Computed values

[r2SCAN] amorphous InGaZnO4, In atom (bonded to 5 O at 2.07 to 2.21 Å), defect-free, quenched sample 1 (remark: such values missed their lab check, which had only other elements; a learned potential made the glass; the sign means little, as η is near 1): ¹¹⁵In quadrupole coupling C_Q (eQV_zz/h) = -164 MHz, η (EFG) = 0.94